r²SCANh gives Li₂NbSbO₆ (space group R-3) a theoretical smallest direct gap of 4.842 eV. DFT-HSE06 gives rock salt MgSe a theoretical smallest direct gap of 3.560 eV. Measurements on MgSe (zincblende, F-43m) find a band gap of 4.0 eV.